{"formula": "ZnScSe₂", "sg": "R-3m, rhombohedral", "case": "on the lattice of MgScSe2", "xc": "HSE06", "density of states within about 0.2 eV of the Fermi level [states/eV per atom]": 0.399, "mean Fermi velocity [10⁵ m/s]": 4.088}
{"formula": "ZrCo2Al", "sg": "I4/mmm", "xc": "r2SCAN", "lattice constant a [Å]": 4.275, "lattice constant c [Å]": 6.040, "density [g/cm³]": 7.101, "mean distance to the nearest neighbour [Å]": 2.617, "mean distance from Al to its 8 nearest neighbours [Å]": 2.617}
{"formula": "InGa3P3As", "sg": "Amm2", "case": "+1% uniaxial strain along [001]", "xc": "GFN1-xTB (tight binding)", "energy relative to the unstrained cell [meV/atom]": 0.451, "uniaxial stress, positive in tension [GPa]": 0.632}
{"formula": "CdAsP", "sg": "I2₁2₁2₁, orthorhombic", "xc": "LDA", "volume [Å³ per atom]": 22}
{"formula": "Hf₂TiAl", "sg": "Fm-3m, cubic", "xc": "PET-OMat-S (machine-learned potential)", "volume [Å³ per atom]": 19}
{"formula": "Ga₂PBi", "sg": "I-42d, tetragonal", "xc": "HSE06", "volume [Å³ per atom]": 25}
{"formula": "ScAl₄AgSe₈", "sg": "R3m, rhombohedral", "xc": "PBEsol", "transverse speed of sound in a polycrystal [km/s]": 2.220, "elastic Debye temperature [K]": 264.4}
{"formula": "PdAuNiSn₂", "sg": "P3m1, trigonal", "xc": "RPA@r2SCAN", "energy of formation [eV per atom]": -0.3}
{"formula": "VB2", "sg": "R-3m", "case": "+1.6% uniaxial strain along [0001], other dimensions held", "xc": "vdW-DF3-opt1", "density of states within about 0.2 eV of the Fermi level [states/eV per atom]": 0.206}
{"formula": "YCo₂P₂", "sg": "I4/mmm, tetragonal", "case": "-0.8% biaxial strain in the (100) plane", "xc": "PBEsol", "remark": "without LO-TO splitting", "top optical phonon [cm⁻¹]": 412}
{"formula": "Ga₄In₂N₄SbP", "sg": "Cm, monoclinic", "xc": "PET-OMat-S (machine-learned potential)", "volume [Å³ per atom]": 17}
{"formula": "ScInAl₂N₄", "sg": "R-3m, rhombohedral", "xc": "HSE06", "calculated smallest direct gap [eV]": 3.618}
{"formula": "TaPtIn", "sg": "F-43m, cubic", "xc": "PET-OMat-S (machine-learned potential)", "lowest optical phonon at the zone centre (negative if imaginary) [cm⁻¹]": 146.5}
{"formula": "VW₃", "sg": "Immm, orthorhombic", "xc": "PBEsol", "bulk modulus [GPa]": 293}
{"formula": "RbKAgP", "sg": "P21/m", "xc": "PET-MAD-S 1.6 (machine-learned potential)", "energy of formation [eV per atom]": -0.4}
{"formula": "In₃P₂As", "sg": "Imm2, orthorhombic", "xc": "MS0", "hole mass (harmonic mean over directions) [m_e]": 0.118}